{"formula": "monoclinic Al2In2GaAs5", "sg": "Pm", "xc": "SCAN", "remark": "doubtful: it includes the strain energy of another functional's geometry", "In4GaAs5–Al4GaAs5 mixing energy (R3m endmembers as reference) [meV atom⁻¹]": 6.536}